Computed values

formula  space group  system  functional  remark  result
tetragonal AlRu5Sc2Si2  P4/mbm  -  r2SCAN  -  interband ε2 (0.5 eV) 51; interband ε2 (0.75 eV) 20; interband ε2 (1 eV) 19; interband ε2 (1.25 eV) 15; interband ε2 (1.5 eV) 12; interband ε2 (2 eV) 15
cubic SnPbO3  Fd-3m  -  r2SCAN  -  interband ε2 (0.5 eV) 4.0; interband ε2 (0.75 eV) 3.3; interband ε2 (1 eV) 4.5; interband ε2 (1.25 eV) 4.7; interband ε2 (1.5 eV) 2.8; interband ε2 (2 eV) 1.7
AgZrO(PO4)  C2/c  -  r2SCAN  -  formation energy -2.52 eV/atom
monoclinic V3Tl2Br8  C2/m  -  r2SCAN+U+rVV10  -  electrons per atom (filled shells, Tl 6s) 2.0; band centre from the valence band top (filled shells, Tl 6s) -4.58 eV; electrons per atom (filled shells, Tl 6p) 0.8; electrons per atom (filled shells, V 3d) 3.7; band centre from the valence band top (filled shells, V 3d) -0.97 eV; electrons per atom (filled shells, Br 4p) 5.5
Ta2VTe6  C2/m  -  r2SCAN+rVV10  metallic, and in good metals electrons carry most of the heat  bulk over shear modulus 1.53; longitudinal sound speed 2.72 km/s; transverse sound speed 1.61 km/s; mean sound speed 1.78 km/s; Debye temperature 175 K; minimum lattice thermal conductivity 0.36 W/(m K)
tetragonal Sn4GaCu3Sr2  P-4m2  -  r2SCAN  -  states at Fermi level with spin-orbit coupling 0.37 per eV per atom
BaCuInSn2  Imm2  119Sn Mössbauer spectrum  r2SCAN  -  mean isomer shift against CaSnO3 or SnO2 2.19 mm/s
MgZr2Zn2  P4/mbm  -  r2SCAN  -  colour CIELAB (L*) 80; colour CIELAB (a*) 1; colour CIELAB (b*) 5; colour CIELAB (C*) 5
monoclinic AcSr2SbO6  P2_1/c  -  r2SCAN  -  energy above hull 15 meV/atom; cohesive energy 5.48 eV/atom; density 6.59 g/cm³; formation energy with spin-orbit coupling -2.802 eV/atom
orthorhombic Ni2CoV  Amm2  -  r2SCAN + SOC  -  orbital moments (spins along b, Co) 0.046 μB; orbital moments (spins along a, Co) 0.046 μB
hexagonal Al3CrHf2  P6_3/mmc  -  r2SCAN  -  formation energy -0.42 eV/atom
monoclinic InBiCl6  C2  -  r2SCAN+rVV10  -  electrons per atom (filled shells, Bi 6s) 2.0; band centre from the valence band top (filled shells, Bi 6s) -8.63 eV; electrons per atom (filled shells, Bi 6p) 1.8; electrons per atom (filled shells, In 5s) 0.8; band centre from the valence band top (filled shells, In 5s) -6.32 eV; electrons per atom (filled shells, In 5p) 1.4
CsCO  I4/mmm  -  r2SCAN  -  mean Bader basin volume (Cs) 35.2 Å³; mean Bader basin volume (C) 11.2 Å³; mean Bader basin volume (O) 16.8 Å³
Pd4CuAu4  I4/mmm  -  r2SCAN  -  states at the Fermi level 0.53 per eV per atom
rhombohedral Y2SbTe  R3m  -  r2SCAN+rVV10  -  nearest neighbours (Y–Sb) 3.00 Å; nearest neighbours (Y–Te) 3.17 Å
tetragonal TaScSi2O8  I-4m2  -  r2SCAN shifted to the HSE06 gap  -  onset of direct absorption at 1 per μm 5.67 eV; theoretical onset above band gap 0.32 eV; onset of direct absorption at 10 per μm 5.90 eV; direct absorption at 589 nm 0.00 per μm; efficiency of an ideal solar cell 0.5 μm thick by direct absorption 0.0 %
tetragonal AuPtNbTa  P4mm  -  r2SCAN  -  nearest neighbours (Ta–Pt) 2.71 Å; nearest neighbours (Nb–Au) 2.78 Å
orthorhombic ZrCu2BaS4  I222  -  r2SCAN  -  field gradient Vzz (Ba) 6.38 ×10²¹ V/m²; field gradient's asymmetry (Ba) 0.45; quadrupole coupling size (Ba) 36.4 MHz; highest NQR line (Ba) 18.8 MHz; field gradient Vzz (Cu) -8.77 ×10²¹ V/m²; field gradient's asymmetry (Cu) 0.06
monoclinic CrMgP2O7  C2  -  r2SCAN+U  -  bulk modulus 121 GPa
Th3PaSe4  I4/mmm  -  r2SCAN+rVV10  -  electrons per atom (filled shells, Se 4p) 4.1; band centre from the Fermi level (filled shells, Se 4p) -5.17 eV
Ta4CoC2  Cmcm  -  r2SCAN  -  sizes of spin moments (with spin-orbit coupling, Co) 1.06 μB
rhombohedral InYSe3  R3m  -  r2SCAN+rVV10 shifted to the HSE06 gap  -  theoretical onset above band gap 0.17 eV; onset of direct absorption at 10 per μm 2.84 eV; direct absorption at 589 nm 3.0 per μm; efficiency of an ideal solar cell 0.5 μm thick by direct absorption 26.4 %
triclinic KNi3AlSi3O12H2  P1  -  r2SCAN+U shifted to the HSE06 gap  -  onset of direct absorption at 1 per μm 5.83 eV; theoretical onset above band gap 1.27 eV; onset of direct absorption at 10 per μm 6.18 eV; direct absorption at 589 nm 0.00 per μm; efficiency of an ideal solar cell 0.5 μm thick by direct absorption 0.0 %
monoclinic PuCaNa2Br8  P2/m  -  r2SCAN+rVV10  -  magnetic moment 0.33 μB/atom
tetragonal SnIn7Ba2  P-4m2  -  r2SCAN  -  nearest neighbours (In–In) 2.83 Å; nearest neighbours (In–Sn) 2.98 Å; nearest neighbours (Ba–In) 3.87 Å
tetragonal Ga2Au2La  I4/mmm  -  r2SCAN  -  interband ε2 (0.5 eV) 45; interband ε2 (0.75 eV) 33; interband ε2 (1 eV) 32; interband ε2 (1.25 eV) 22; interband ε2 (1.5 eV) 16; interband ε2 (2 eV) 15
La5Sb  Cmmm  -  r2SCAN  -  log moment slope with log volume 21.4; hydrostatic bulk modulus 37.3 GPa
NaOsCl6  R-3  -  r2SCAN+rVV10  -  volume 24.2 Å³/atom
monoclinic Rb3NpO4(OH)2·H2O  P2_1/c  -  r2SCAN  -  shear modulus 10.7 GPa; Young's modulus 28.6 GPa; Poisson ratio 0.33; density 4.61 g/cm³; hydrostatic bulk modulus 27.9 GPa; universal anisotropy index 0.21
tetragonal TlFr4Br5  I4  -  HSE06  -  theoretical least direct gap 4.77 eV; theoretical band gap with spin-orbit coupling 4.41 eV; theoretical least direct gap with spin-orbit coupling 4.41 eV
SrAg2  P6/mmm  -  r2SCAN  -  states at the Fermi level 0.37 per eV per atom
tetragonal SnPt4Mg3  I4/mmm  -  r2SCAN  -  permittivity at 633 nm (ε1) -4.9; permittivity at 633 nm (ε2) 15